Task: estimate the r²SCAN+D3(BJ) result for BaSrTiRuO6 (space group F-43m) (under uniaxial strain of +4.5% in the [111] direction).
Answer: DOS near EF (about ±0.2 eV) 0.220 states/eV per atom, degree of spin polarisation around EF -100 %, largest local magnetic moment (spin contribution) 1.251 μ_B, E_strained − E_unstrained 19.45 meV/atom and tension-positive uniaxial stress 11.20 GPa

Task: estimate the r2SCAN meta-GGA result for A15 V3Co (under uniaxial strain of -1% in the [001] direction).
Answer: DOS near EF (about ±0.2 eV) 0.643 states/eV per atom, E_strained − E_unstrained 1.516 meV/atom and tension-positive uniaxial stress -3.973 GPa

Task: estimate the r²SCAN+D3(BJ)-ATM result for CuZrP2 (space group P4/nmm).
Answer: DOS near EF (about ±0.2 eV) 0.309 states/eV per atom

Q: What does SCAN+rVV10 give for A15 V3Si (space group Pm-3n) (+1% uniaxial strain along [110], other dimensions held)?
A: The DOS near EF (about ±0.2 eV) is 1.442 states/eV per atom.

Q: What does AM05 give for AuPd2AgSn2 (space group P3m1) (same cell size and shape as AuPd2NiSn2)?
A: The DOS near EF (about ±0.2 eV) is 0.285 states/eV per atom.

Q: What does r²SCAN+rVV10 give for Fe3Ni (space group Cmmm)?
A: The DOS near EF (about ±0.2 eV) is 0.742 states/eV per atom, the average Fermi velocity is 3.898 10⁵ m/s, the degree of spin polarisation around EF is -64.49 % and the largest local magnetic moment (spin contribution) is 2.792 μ_B.

Q: What does HSE06 hybrid DFT give for Ni2CuAl3 (space group P3m1)?
A: The DOS near EF (about ±0.2 eV) is 0.271 states/eV per atom.

Task: estimate the SCAN result for B2 TiRu (+1.5% strain along [111], no Poisson relaxation).
Answer: DOS near EF (about ±0.2 eV) 0.209 states/eV per atom, average Fermi velocity 7.519 10⁵ m/s, E_strained − E_unstrained 3.574 meV/atom and tension-positive uniaxial stress 5.243 GPa

Task: estimate the SG4 result for Y2Ag6Al (space group C2/m).
Answer: DOS near EF (about ±0.2 eV) 0.468 states/eV per atom

Task: estimate the r2SCAN meta-GGA result for Mn2NiIn3 (space group P4/mmm) ((110)-plane biaxial strain: +3%).
Answer: DOS near EF (about ±0.2 eV) 0.524 states/eV per atom, degree of spin polarisation around EF -39.56 % and largest local magnetic moment (spin contribution) 3.627 μ_B

Q: What does DFT (PBEsol) give for MgSnB4 (space group P6/mmm)?
A: The DOS near EF (about ±0.2 eV) is 0.265 states/eV per atom, the arithmetic mean of the Voigt and Reuss shear moduli is 68.03 GPa, the E_VRH is 171.8 GPa, the c11 is 376.2 GPa, the c12 is 62.17 GPa and the c13 is 80.23 GPa.

Task: estimate the TM result for Hf4GaGeC2 (space group P-6m2).
Answer: DOS near EF (about ±0.2 eV) 0.331 states/eV per atom

Q: What does OFR2 give for OsRhPtNi (space group Pmmm)?
A: The DOS near EF (about ±0.2 eV) is 1.419 states/eV per atom and the average Fermi velocity is 3.203 10⁵ m/s.

Q: What does r2SCAN meta-GGA give for MoPd2 (space group Cmcm)?
A: The DOS near EF (about ±0.2 eV) is 0.522 states/eV per atom.

Q: What does DFT (PBEsol) give for CoTiVO4 (space group Cm)?
A: The DOS near EF (about ±0.2 eV) is 0.436 states/eV per atom, the degree of spin polarisation around EF is -72.21 % and the largest local magnetic moment (spin contribution) is 1.981 μ_B.

Q: What does DFT (PBEsol) give for VRu (space group Imma)?
A: The DOS near EF (about ±0.2 eV) is 0.896 states/eV per atom, the average Fermi velocity is 3.639 10⁵ m/s, the arithmetic mean of the Voigt and Reuss shear moduli is 117.6 GPa, the E_VRH is 308.2 GPa, the energy relative to the CsCl-type phase is 6.94 meV/atom and the νH is 0.310.

Q: What does DFT-LDA give for Y3SiC (space group Pm-3m)?
A: The DOS near EF (about ±0.2 eV) is 0.422 states/eV per atom.

Task: estimate the r²SCAN+rVV10 result for Pd2AuTe6 (space group P-31m).
Answer: DOS near EF (about ±0.2 eV) 0.496 states/eV per atom

Task: estimate the r2SCAN meta-GGA result for Rh3PtCu4 (space group P2/m) (under an applied pressure of 4 GPa).
Answer: DOS near EF (about ±0.2 eV) 0.806 states/eV per atom

Task: estimate the HSE06 hybrid DFT result for Cu4PtAl5 (space group P4/mmm).
Answer: DOS near EF (about ±0.2 eV) 0.184 states/eV per atom

Q: What does DFT (PBEsol) give for Pt5Cu3 (space group P4/mmm)?
A: The DOS near EF (about ±0.2 eV) is 1.181 states/eV per atom, the arithmetic mean of the Voigt and Reuss shear moduli is 73.09 GPa, the E_VRH is 199.2 GPa, the c11 is 386.9 GPa, the c12 is 157.9 GPa and the c13 is 207.4 GPa.

Task: estimate the DFT (PBEsol) result for Y2Al3 (space group Cmcm) (same cell size and shape as Y2Ga3).
Answer: DOS near EF (about ±0.2 eV) 0.751 states/eV per atom, arithmetic mean of the Voigt and Reuss shear moduli 36.67 GPa, E_VRH 94.92 GPa, νH 0.294, longitudinal acoustic velocity (polycrystalline average) 5.604 km s⁻¹ and shear sound speed (polycrystalline) 3.026 km s⁻¹

Q: What does HISS give for InGeSb (space group Cm)?
A: The DOS near EF (about ±0.2 eV) is 0.305 states/eV per atom.

Q: What does HLE17 give for La6InGa (space group P-6m2)?
A: The DOS near EF (about ±0.2 eV) is 2.244 states/eV per atom.

Task: estimate the r2SCAN meta-GGA result for MnFe2MgN (space group P4/mmm) ((001)-plane biaxial strain: +2%) (remark: doubtful: it relaxed to a cell whose proportions differ from the given one's by over 8%).
Answer: DOS near EF (about ±0.2 eV) 0.537 states/eV per atom, degree of spin polarisation around EF -78.98 %, largest local magnetic moment (spin contribution) 3.261 μ_B, orbital magnetic moment of the most magnetic element 0.039 μ_B, E_strained − E_unstrained 10.79 meV/atom and average in-plane normal stress (+ tensile, − compressive) 6.551 GPa

Q: What does DFT (PBEsol) give for WNiP (space group P-62m) (-1.2% uniaxial strain along [0001])?
A: The DOS near EF (about ±0.2 eV) is 0.684 states/eV per atom, the E_strained − E_unstrained is 1.233 meV/atom and the tension-positive uniaxial stress is -2.606 GPa.

Task: estimate the revTPSS result for Hf2NbSe2Te4 (space group P3m1) (biaxially strained by +4.5% in the (0001) plane, cell otherwise fixed).
Answer: DOS near EF (about ±0.2 eV) 0.427 states/eV per atom

Q: What does r2SCAN meta-GGA give for MoAl8 (space group I4/mmm)?
A: The DOS near EF (about ±0.2 eV) is 0.471 states/eV per atom.

Q: What does r2SCAN meta-GGA give for HfPdCu (space group I4mm) (-1.5% biaxial strain in the (110) plane, other dimensions held)?
A: The DOS near EF (about ±0.2 eV) is 0.354 states/eV per atom, the average Fermi velocity is 5.383 10⁵ m/s, the E_strained − E_unstrained is 9.734 meV/atom and the average in-plane normal stress (+ tensile, − compressive) is -6.817 GPa.

Q: What does DFT (PBEsol) give for LaZr (space group Pm-3m) (remark: doubtful)?
A: The DOS near EF (about ±0.2 eV) is 1.427 states/eV per atom and the average Fermi velocity is 3.196 10⁵ m/s.

Task: estimate the r2SCAN meta-GGA result for ScCu3O6 (space group Cmmm) (under uniaxial strain of -0.5% in the [010] direction).
Answer: DOS near EF (about ±0.2 eV) 0.654 states/eV per atom, E_strained − E_unstrained 0.243 meV/atom and tension-positive uniaxial stress -1.302 GPa

Task: estimate the DFT (PBEsol) result for AuGaO2 (space group P6_3/mmc).
Answer: DOS near EF (about ±0.2 eV) 0.091 states/eV per atom